Calculated properties

Formula; Space group; Case; Method; Remark; Result
MgSe2 (magnesium selenide); #12; (010)-oriented surface, 8.9 Å film; MS0; -; ionization energy 5.49 eV
Bi2Sb2Se3Te3; -; substitutional S impurity at the Se site (3-fold site) in a sheet, 1 in 6; DFT-r2SCAN; -; substitution energy 0.11 eV
InBiTe2 (indium bismuth telluride); #166; (11-20)-oriented surface, 9.0 Å film; LDA (VWN); -; calculated smallest direct gap 0.441 eV
HfZr2S3Te3; #1; -; HSEsol; -; density of states within about 0.4 eV of the Fermi level 0.130 states/eV per atom
Ti4MoSi3 (titanium molybdenum silicide); #65; neutral H interstitial, 32-atom cell, from the pure elements; DFT-PBEsol; -; formation energy -0.49 eV
Hf2ZnC (hafnium zinc carbide); #194; substitutional P impurity at the C site, 1 in 8; MACE-MPA-0 (machine-learned potential); -; substitution energy 0.81 eV
Rh2BiPS2; P21; -; DFT-r2SCAN; doubtful: two programs disagree under PBEsol; mean electron effective mass 0.39 m_e
Ti2VIr2CoAl2; P-4m2; Zn substituting for Al, 1 in 8; DFT-PBEsol; -; "density of states within about 0.4 eV of the Fermi level 0.497 states/eV per atom; spin polarisation near the Fermi level -16.28 %; net spin moment of the cell 13.81 μB; largest spin moment on one atom 1.936 μB"
IrCuO3 (iridium copper oxide); #12; -; DFT (LDA); -; density of states within about 0.4 eV of the Fermi level 0.632 states/eV per atom
Ca2LuSbO6; R-3; (11-20) surface, 11.4 Å film; DFT-HSE06; -; surface energy 1.24 J/m2
TaZn3; P4/mmm; Al substituting for Zn (next to 4 Ta and 8 Zn), 1 in 24; PET-MAD-S 1.6 (machine-learned potential); -; substitution energy -0.10 eV
Ba4Sb3As; #1; -; vdW-DF-cx; doubtful: it includes the strain energy of another functional's geometry; formation energy -1.08 eV/atom